Calculated properties

| Formula | Method | Remark | Result |
|---|---|---|---|
| glassy Si0.533N0.467:H (25 at.% H, density 2.355 g/cm³) | r²SCAN+rVV10 | a learned potential made the glass | vibrational specific heat (harmonic, T = 100 K) 0.212 kJ/(kg K); vibrational specific heat (harmonic, T = 150 K) 0.378 kJ/(kg K); vibrational specific heat (harmonic, T = 200 K) 0.534 kJ/(kg K); vibrational specific heat (harmonic, T = 250 K) 0.673 kJ/(kg K); vibrational specific heat (harmonic, T = 300 K) 0.793 kJ/(kg K); vibrational specific heat (harmonic, T = 400 K) 0.975 kJ/(kg K) |
| glassy Zr-Ti-Si-O (cation ratio Zr:Ti:Si = 39:35:26) | r²SCAN+rVV10 | a learned potential made the glass | vibrational specific heat (harmonic, T = 500 K) 0.700 kJ/(kg K); vibrational specific heat (harmonic, T = 600 K) 0.731 kJ/(kg K) |